According to WC, AlLaBi2O6 (R3) (remark: doubtful: it includes the strain energy of another functional's geometry) has an energy of mixing from BiAlO3 and BiLaO3 in the R3c structure of 108.5 meV/atom.